Calculated properties

According to r2SCAN ΔSCF on r2SCAN+rVV10 geometries, an O atom (in C5H14OSbSiTe; bonded to C and Sb; accepting an H bond from O) of the adsorbed product of the step O-Sb(OEt)2* + Te(SiMe3)2 → O-Sb(OEt)(Te(SiMe3))* + SiMe3(OEt) (earlier: Sb(OEt)3 binds at O-H and loses OEt as EtOH) on hydroxylated α-cristobalite SiO2(101) (single silanols, 4.9 OH/nm²) (adsorption density 0.61 nm⁻²) (remark: its lab check passed, but had no case like this; the product may have lower forms; less sure, as electrons probably drifted into a level that the hole pulls down) has a binding energy Eb of the oxygen 1s level with respect to the vacuum level of the surface without adsorbates (calibrated to one measured line) of 537.15 eV, an O 1s BE shift from the substrate signal of -0.82 eV and an O 1s XPS shift due to final-state effects, measured from the substrate's own peak of -0.89 eV.
At the r2SCAN ΔSCF on r2SCAN+rVV10 geometries level, a surface O atom (bonded to H and 2 Hf; accepting an H bond from O; 0.2 Å below the adsorbate-free surface's top heavy atom) beside reacted HF (split into F (on Hf) and H (on O)) on hydroxylated m-HfO2(001) at a bridging OH coverage of 7.6 nm⁻² (adsorption density 0.95 nm⁻²) (remark: its lab check passed, but had no case like this; other products may be lower) shows a binding energy Eb of the oxygen 1s level with respect to the vacuum level of the surface without adsorbates (calibrated to one measured line) of 537.21 eV, an O 1s BE shift from the substrate signal of 1.90 eV, an O 1s BE shift from the substrate line (initial-state part only) of 0.78 eV and an O 1s XPS shift due to final-state effects, measured from the substrate's own peak of 1.12 eV.